Calculated properties

Q: What does DD-RSH-CAM give for P_{O} in alpha-tin monoxide?
A: The dNN(P–Sn) at q = -1 is 2.51 angstrom and the displacement of P from the lattice site in charge state -1 is 0.12 angstrom.

Task: estimate the HSE06 hybrid DFT result for P_{O} in rutile tin dioxide (remark: this charge state isn't settled).
Answer: dNN(P–Sn) at q = 0 2.33 angstrom and displacement of P from the lattice site in charge state 0 0.41 angstrom